Compound & Case & Theory & Shortest d(Co–Cl) [Å] & Internuclear separation R(Co–N) [Å] \\
\hline
gaseous CoCl2(NCMe)⁻ & triplet, in loosely held pieces, anion of: (acetonitrile)dichlorocobalt & ωB97X-D3(BJ) & 2.175 & 5.939 \\